Calculated properties

r²SCAN predicts that CaAg2Au4Ge in R-3m has a unscreened plasma energy of free electrons of 5.32 eV, a least unscreened plasma energy over polarisations of 5.13 eV, a lowest plasmon of 11.21 eV, a plasmonic quality −ε1/ε2 at 633 nm of 0.71, a sunlight absorbed by an opaque piece of 30 % and a daylight through a 10 nm film of 21 %.
r²SCAN gives Mg4RhIn3 in P4/mmm a plasma frequency of 7.11 eV, a rms Fermi velocity of 10.7 ×10⁵ m/s, a resistivity times mean free path of 11.3 ×10⁻¹⁶ Ω m², a lowest plasma frequency of 6.90 eV, a highest plasma frequency of 7.21 eV and a resistivity times mean free path along best axis of 11.1 ×10⁻¹⁶ Ω m².